DFT results

According to optB86b-vdW, a 5-layer stack of WS2 in AbA CaC AcA CbC BcB stacking (sites lettered from the bottom, anions in capitals) (remark: not checked against measurements) has a lattice constant (fixed at the lone layer's) of 3.168 Å, an interlayer binding energy (per interface) of 25.25 meV/Å², an electrostatic potential step (vacuum above minus below) of -0.2 mV and an out-of-plane 2D polarization (positive upward) of -0.002 pC/m.

At the r²SCAN+rVV10 level, a 5-layer stack of BN in Ab Ca Ab Ba Ac stacking (sites lettered from the bottom, anions in capitals) shows a lattice constant (fixed at the lone layer's) of 2.498 Å.

At the optB86b-vdW level, a 5-layer stack of WSe2 in AbA BcB AbA BcB AbA stacking (sites lettered from the bottom, anions in capitals) (remark: not checked against measurements) shows a lattice constant (fixed at the lone layer's) of 3.297 Å, an interlayer binding energy (per interface) of 24.83 meV/Å², an electrostatic potential step (vacuum above minus below) of 0.0 mV and an out-of-plane 2D polarization (positive upward) of 0.000 pC/m.

According to rev-vdW-DF2, a bilayer of α-In2Se3 (fourfold side down) on α-In2Se3 (fourfold side up) sliding from AcBbA BcCaB to AcBbA CaAbC stacking (under a vertical pressure of 8 GPa, sites lettered from the bottom, anions in capitals) (remark: not checked against measurements; a layer's own planes slip at some shifts, so it may keep its form only by symmetry; the stacking is a saddle in r2SCAN+rVV10 once the layers' own planes may shear) has a lattice constant (fixed at the lone layer's) of 4.057 Å, a change in the electrostatic potential step (vacuum above minus below) of 19.2 mV and a switchable 2D polarization (half the magnitude of the change in the vertical dipole per area) of 0.085 pC/m.

At the optB86b-vdW level, AbA-BcB-CaC-AbA-BcB-CaC stacked 6-layer MoS2 (sites lettered from the bottom, anions in capitals) (remark: not checked against measurements) shows a lattice constant (fixed at the lone layer's) of 3.161 Å, an interlayer binding energy (per interface) of 25.24 meV/Å², an electrostatic potential step (vacuum above minus below) of -296.7 mV and an out-of-plane 2D polarization (positive upward) of -2.627 pC/m.

According to LDA, a parallel bilayer of InSe sliding from AbbA BccB to AbbA CaaC stacking (at -2% biaxial strain, sites lettered from the bottom, anions in capitals) (remark: not checked against measurements) has a lattice constant (fixed at the lone layer's with this strain) of 3.872 Å, a change in the electrostatic potential step (vacuum above minus below) of 41.7 mV, a switchable 2D polarization (half the magnitude of the change in the vertical dipole per area) of 0.184 pC/m, a sliding barrier of 17.98 meV per unit cell, a sliding barrier per area of 1.385 meV/Å² and a peak interlayer shear stress of 315 MPa.

According to LDA, 4-layer MoSe2 with AbA BcB CaC BcB stacking (sites lettered from the bottom, anions in capitals) (remark: not checked against measurements) has a lattice constant (fixed at the lone layer's) of 3.244 Å, an electrostatic potential step (vacuum above minus below) of -69.0 mV and an out-of-plane 2D polarization (positive upward) of -0.611 pC/m.

According to optB86b-vdW, a 4-layer stack of MoSi2N4 in AbBcBbA BcCaCcB CaAbAaC AbBcBbA stacking (sites lettered from the bottom, anions in capitals) (remark: not checked against measurements) has a lattice constant (fixed at the lone layer's) of 2.903 Å, an interlayer binding energy (per interface) of 26.88 meV/Å², an electrostatic potential step (vacuum above minus below) of 414.0 mV and an out-of-plane 2D polarization (positive upward) of 3.666 pC/m.

According to optB86b-vdW, a bilayer of H-MoSTe (S-Mo-Te from the bottom) on WSe2 sliding from AbA BcB to AbA CaC stacking (sites lettered from the bottom, anions in capitals, strained to a common lattice) (remark: not checked against measurements) has a lattice constant of 3.317 Å, a change in the electrostatic potential step (vacuum above minus below) of 143.5 mV and a switchable 2D polarization (half the magnitude of the change in the vertical dipole per area) of 0.635 pC/m.

At the r²SCAN+rVV10 level, a stack of MoSe2, MoSe2 and WSe2 (bottom to top) in AbA BcB CaC stacking (sites lettered from the bottom, anions in capitals, strained to a common lattice) (remark: not checked against measurements) shows a lattice constant of 3.303 Å, a biaxial strain of the MoSe2 layer of 0.01 %, a biaxial strain of the WSe2 layer of -0.02 %, an interlayer binding energy (per interface) of 21.57 meV/Å², an electrostatic potential step (vacuum above minus below) of -62.0 mV and an out-of-plane 2D polarization (positive upward) of -0.549 pC/m.

According to r²SCAN+rVV10, a 180°-twisted (antiparallel) SnSe2 bilayer whose stacking slides from AbC AcB to AbC BaC (at -2% biaxial strain, sites lettered from the bottom, anions in capitals) (remark: not checked against measurements) has a lattice constant (fixed at the lone layer's with this strain) of 3.739 Å, a change in the electrostatic potential step (vacuum above minus below) of -22.5 mV, a switchable 2D polarization (half the magnitude of the change in the vertical dipole per area) of 0.100 pC/m, an interlayer binding energy of 16.47 meV/Å², a sliding barrier of 16.85 meV per unit cell and a sliding barrier per area of 1.392 meV/Å².

According to LDA, a 4-layer stack of H-MoTe2 in AbA CaC AbA BaB stacking (sites lettered from the bottom, anions in capitals) (remark: not checked against measurements) has a lattice constant (fixed at the lone layer's) of 3.465 Å, an electrostatic potential step (vacuum above minus below) of 0.1 mV and an out-of-plane 2D polarization (positive upward) of 0.001 pC/m.

According to LDA, a parallel GaS bilayer along the AbbA BccB → AbbA CaaC sliding path (sites lettered from the bottom, anions in capitals) (remark: not checked against measurements) has a lattice constant (fixed at the lone layer's) of 3.532 Å, a change in the electrostatic potential step (vacuum above minus below) of 46.7 mV, a switchable 2D polarization (half the magnitude of the change in the vertical dipole per area) of 0.207 pC/m, a sliding barrier of 13.30 meV per unit cell, a sliding barrier per area of 1.230 meV/Å² and a peak interlayer shear stress of 308 MPa.

At the r²SCAN+rVV10 level, an untwisted (0°) bilayer of SnS2 atop HfS2 under in-plane interlayer translation from AbC AbC to AbC BcA (sites lettered from the bottom, anions in capitals, strained to a common lattice) (remark: not checked against measurements) shows a lattice constant of 3.641 Å, a biaxial strain of the HfS2 layer of 0.38 %, a biaxial strain of the SnS2 layer of -0.39 %, a change in the electrostatic potential step (vacuum above minus below) of -27.2 mV, a switchable 2D polarization (half the magnitude of the change in the vertical dipole per area) of 0.120 pC/m and an interlayer binding energy (in AbC AbC stacking) of 16.31 meV/Å².

At the rev-vdW-DF2 level, a bilayer of GaSe-type Ga2SSe (Se-Ga-Ga-S from the bottom) on H-MoTe2 sliding from AbA BaaB to AbA CbbC stacking (sites lettered from the bottom, anions in capitals, strained to a common lattice) (remark: not checked against measurements) shows a lattice constant of 3.603 Å, a change in the electrostatic potential step (vacuum above minus below) of 13.3 mV and a switchable 2D polarization (half the magnitude of the change in the vertical dipole per area) of 0.059 pC/m.

According to r²SCAN+rVV10, a bilayer of α-In2Se3-type Ga2S3 (fourfold side down) sliding from AbBcA BaAcB to AbBcA CbBaC stacking (sites lettered from the bottom, anions in capitals) has a lattice constant (fixed at the lone layer's) of 3.593 Å.

At the LDA level, a trilayer with MoS2 (AbA) at the bottom, MoS2 (BaB) in the middle and WS2 (AbA) on top (sites lettered from the bottom, anions in capitals, strained to a common lattice) (remark: not checked against measurements) shows a lattice constant of 3.124 Å, an electrostatic potential step (vacuum above minus below) of 40.5 mV and an out-of-plane 2D polarization (positive upward) of 0.359 pC/m.

According to optB86b-vdW, a parallel bilayer of PtS2 on GaS sliding from AbbA BcA to AbbA CaB stacking (sites lettered from the bottom, anions in capitals, strained to a common lattice) (remark: not checked against measurements) has a lattice constant of 3.567 Å, a change in the electrostatic potential step (vacuum above minus below) of 123.1 mV and a switchable 2D polarization (half the magnitude of the change in the vertical dipole per area) of 0.545 pC/m.

According to rev-vdW-DF2, a bilayer of WSSe (S-W-Se from the bottom) sliding from AbA BaB to AbA CbC stacking (sites lettered from the bottom, anions in capitals) (remark: not checked against measurements) has a lattice constant (fixed at the lone layer's) of 3.234 Å, a change in the electrostatic potential step (vacuum above minus below) of -15.3 mV and a switchable 2D polarization (half the magnitude of the change in the vertical dipole per area) of 0.068 pC/m.